Computed values

gas-phase dissociative ionization e⁻ + Ni(EtCp)2 → Ni(EtCp) + EtCp⁺ + 2 e⁻; B2GP-PLYP-D3(BJ)//ωB97X-D3(BJ) (remark: not checked against measurements; a ground state's spin is unsure); thermochemical threshold at 0 K: 10.89 eV